DFT results

According to r²SCAN+rVV10, the band of the bend of OH bonded to Si (4 modes per cell) at the reacting site after the step O-H* + MoO2Cl2 → O-MoO2Cl* + HCl on OH-modified Si(111) with one Si–OH bond at every surface Si atom (computational cell 1.2 nm² in area) (remark: an idealized termination; the product may have lower forms) has a share of the named motion in the band of 59 %.
According to r²SCAN+rVV10, the band of the antisymmetric Si-N stretch of NH2 bonded to two Si (mixed with the bend of NH bonded to two Si; 2 modes per cell) at the reacting site after the step N-MoF5* + NH3 → N-MoF4(NH2)* + HF (earlier: MoF6 binds at N-H and loses F as HF; one surface proton had also moved) on β-Si3N4(0001) with 6.0 NH2 and 6.0 NH per nm² (1.5 nm² cell) (remark: the product may have lower forms; less sure, as it couples to atoms that were held) has a share of the named motion in the band of 41 %.